When interstitial N in alpha-Al2O3 [R-3c] (charge -1, atom: Al with 5 O at 1.86 to 2.04 Å and 1 N at 1.89 Å, 1.9 Å from the defect) is calculated with PBEsol ΔSCF on r²SCAN geometries (remark: such values missed their lab check, which had only other elements), the Al 2p core-level shift (CLS) referenced to the ideal bulk crystal is -0.90 eV.